| Compound | Symmetry | Case | Functional | Remark | Result |
|---|---|---|---|---|---|
| o-HfO2 | Pca21 | O-site F adjacent to O-site C, charge 0, spin 1/2, on the O site with 3 Hf at a mean 2.10 Å and the O site with 4 Hf at a mean 2.18 Å, about C1 symmetry, nucleus: O with 4 Hf at 2.14 to 2.25 Å, 2.53 Å from the atom with the most spin | DD-PBE0 on HSE06 geometries | this charge is never the stable one; the electron may be partly the host's own | isotropic ¹⁷O HFCC -28.6 MHz; ¹⁷O anisotropic HFCC A_aniso (A∥ = A_iso + 2A_aniso) -9.88 MHz; ∫(ρ↑ − ρ↓) dV over the atom's Voronoi cell 0.064 electrons |
| corundum (Al2O3) | - | Al-site Pt, charge -1, spin 1, about C3 symmetry, nucleus: O with 3 Al at 1.81 to 1.95 Å and 1 Pt at 2.22 Å, 2.22 Å from the atom with the most spin, mean of 3 alike | DD-PBE0 on HSE06 geometries | - | isotropic ¹⁷O HFCC -40.2 MHz; ¹⁷O anisotropic HFCC A_aniso (A∥ = A_iso + 2A_aniso) -9.09 MHz; ¹⁷O nuclear quadrupole coupling e²Qq/h 2.22 MHz; ∫(ρ↑ − ρ↓) dV over the atom's Voronoi cell 0.101 electrons |
| monoclinic Ga2O3 | - | Ga-site Li adjacent to Ga-site Fe, charge -1, spin 2, on the Ga site with 4 O at a mean 1.84 Å and the Ga site with 6 O at a mean 2.00 Å, about C1 symmetry, nucleus: O with 3 Ga at 1.88 to 2.09 Å and 1 Fe at 2.01 Å, 2.01 Å from the atom with the most spin | r2SCAN on HSE06 geometries | in a test radical the isotropic part was over 25% off the all-electron value | isotropic ¹⁷O HFCC -10.7 MHz; ¹⁷O anisotropic HFCC A_aniso (A∥ = A_iso + 2A_aniso) -2.22 MHz |
| ordered Hf0.5Zr0.5O2 | Pc | Hf-site Sc adjacent to O-site C, polar orthorhombic phase, Hf and Zr in alternate (001) planes, charge 0, spin 1/2, on the O site with 2 Hf and 1 Zr at a mean 2.11 Å, about C1 symmetry, nucleus: O with 2 Hf at 2.13 to 2.18 Å and 2 Zr at 2.16 to 2.28 Å, 4.39 Å from the atom with the most spin | DD-PBE0 on HSE06 geometries | this charge is never the stable one | isotropic ¹⁷O HFCC -9.03 MHz; ¹⁷O anisotropic HFCC A_aniso (A∥ = A_iso + 2A_aniso) -3.14 MHz; ¹⁷O nuclear quadrupole coupling e²Qq/h -1.31 MHz; ∫(ρ↑ − ρ↓) dV over the atom's Voronoi cell 0.018 electrons |
| MgO | - | Mg-site Rh, charge -1, spin 1, about Oh symmetry, nucleus: O with 5 Mg at 1.97 to 2.09 Å and 1 Rh at 2.28 Å, 2.28 Å from the atom with the most spin, mean of 6 alike | DFT-HSE06 | - | isotropic ¹⁷O HFCC -29.8 MHz; ¹⁷O anisotropic HFCC A_aniso (A∥ = A_iso + 2A_aniso) -5.30 MHz; ¹⁷O nuclear quadrupole coupling e²Qq/h -0.94 MHz; η_EFG 0.00; ∫(ρ↑ − ρ↓) dV over the atom's Voronoi cell 0.058 electrons; N_s↑ − N_s↓ in the atom's PAW sphere 0.007 electrons |
| monoclinic ZrO2 | - | O-site N adjacent to Zr-site Mg, charge +2, spin 1/2, on the O site with 3 Zr at a mean 2.09 Å, about C1 symmetry, nucleus: O with 1 N at 1.31 Å and 2 Zr at 2.17 to 2.47 Å, 1.31 Å from the atom with the most spin | DD-PBE0 on HSE06 geometries | - | isotropic ¹⁷O HFCC -19.0 MHz; ¹⁷O anisotropic HFCC A_aniso (A∥ = A_iso + 2A_aniso) -37.7 MHz; ¹⁷O nuclear quadrupole coupling e²Qq/h -11.4 MHz; ∫(ρ↑ − ρ↓) dV over the atom's Voronoi cell 0.213 electrons |
| low quartz (SiO2) | - | Si-site Sn adjacent to Si-site Al, charge +1, spin 1, about C1 symmetry, nucleus: O with 2 Si at 1.59 to 1.64 Å, 4.72 Å from the atom with the most spin | r2SCAN on HSE06 geometries | HSE06, which gave the structure, may spread the hole too far; in a test radical the isotropic part was over 25% off the all-electron value | isotropic ¹⁷O HFCC -7.92 MHz; ¹⁷O anisotropic HFCC A_aniso (A∥ = A_iso + 2A_aniso) -8.30 MHz |
| zircon-type ZrSiO4 | - | H in an interstitial position adjacent to Si-site Al, charge +1, spin 1/2, about C1 symmetry, nucleus: O with 1 Si at 1.63 Å and 2 Zr at 2.13 to 2.34 Å, 2.68 Å from the atom with the most spin | r2SCAN on HSE06 geometries | in a test radical the isotropic part was over 25% off the all-electron value | isotropic ¹⁷O HFCC -12.7 MHz; ¹⁷O anisotropic HFCC A_aniso (A∥ = A_iso + 2A_aniso) -13.4 MHz |
| hexagonal GeO2 | - | Ge-site Y, charge +1, spin 1, about C1 symmetry, nucleus: O with 1 Ge at 1.70 Å and 1 Y at 2.01 Å, 3.03 Å from the atom with the most spin | DFT-HSE06 | a lower, rearranged state exists; the ground state is unsure | isotropic ¹⁷O HFCC -1.63 MHz; ¹⁷O anisotropic HFCC A_aniso (A∥ = A_iso + 2A_aniso) -1.93 MHz; ¹⁷O nuclear quadrupole coupling e²Qq/h -5.29 MHz; η_EFG 0.17; ∫(ρ↑ − ρ↓) dV over the atom's Voronoi cell 0.021 electrons; N_s↑ − N_s↓ in the atom's PAW sphere 0.001 electrons |
| zircon-type HfSiO4 | - | Hf-site Ti adjacent to Si on the Hf site, charge -1, spin 1/2, about Cs symmetry, nucleus: O with 1 Si at 1.63 Å, 1 Ti at 1.97 Å and 1 Hf at 2.17 Å, 1.97 Å from the atom with the most spin | PBEsol on HSE06 geometries | - | isotropic ¹⁷O HFCC 7.41 MHz; ¹⁷O anisotropic HFCC A_aniso (A∥ = A_iso + 2A_aniso) -2.07 MHz; ¹⁷O nuclear quadrupole coupling e²Qq/h -2.35 MHz; ∫(ρ↑ − ρ↓) dV over the atom's Voronoi cell 0.020 electrons |
| hexagonal La2O3 | - | La-site Ni, charge -1, spin 1, about C3v symmetry, nucleus: O with 5 La at 2.41 to 2.81 Å, 3.56 Å from the atom with the most spin, mean of 3 alike | r2SCAN on HSE06 geometries | in a test radical the isotropic part was over 25% off the all-electron value | isotropic ¹⁷O HFCC -0.63 MHz; ¹⁷O anisotropic HFCC A_aniso (A∥ = A_iso + 2A_aniso) -0.55 MHz |